When the Sb PKA in cubic GaSb (gallium(III) antimonide) in F-43m, No. 216 (PKA bonded to 4 Ga, 144-atom supercell, T = 0 K, recoil about 3° off [100] and 52° from the direction to a bonded neighbor, impact parameter 2.0 Å with the Ga atom 4.7 Å ahead, single trajectory at a PKA energy of 14.3 eV) is calculated with r²SCAN molecular dynamics, the number of gallium vacancies remaining is 1, the number of antimony vacancies remaining is 0.00, the total number of atoms left in interstitial, off-lattice or antisite positions is 3, the number of same-species replacements is 0.00 and the final PKA distance d<sub>final</sub> from its starting site is 5.3 Å. When the O PKA in InGaZnO<sub>4</sub> (indium gallium zinc oxide) (layered, ordered Ga/Zn sites, lattice constants b < a < c, 3 In + 1 Zn neighbours, 182 atoms, T = 0 K, PKA direction ≈3° from [100], 60° from the nearest bond direction, impact parameter 0.9 Å on the In atom 3.9 Å along the path, single run with E<sub>PKA</sub> = 14.3 eV) is calculated with r²SCAN molecular dynamics, the number of gallium vacancies remaining is 0.00, the number of indium vacancies remaining is 0.00, the number of oxygen vacancies remaining is 1, the number of zinc vacancies remaining is 0.00, the total number of atoms left in interstitial, off-lattice or antisite positions is 2 and the number of same-species replacements is 0.00.